{"formula": "alpha-AlF3 (01-12), 6-fold coordinated site", "case": "ligand transfer F* + AlCl(CH3)2 → CH3* + AlFCl(CH3), which hands CH3 to a top Al atom (originally bonded to 6 F), 1.92 nm² supercell", "xc": "RPBE//r2SCAN+rVV10", "remark": "r2SCAN+rVV10 missed its lab check on barriers; a higher saddle may lie on the way; a lower path may exist; the barrier may be largely the molecule's release from another site; the saddle may be that of another motion", "ΔE‡ relative to the adsorbed state [eV]": 1.45, "ΔETS (relative to the separated reactants) [eV]": 0.44, "reverse activation energy from the adsorbed products [eV]": 1.80, "maximum energy climb along the path through desorption, from any state to a later one [eV]": 1.53}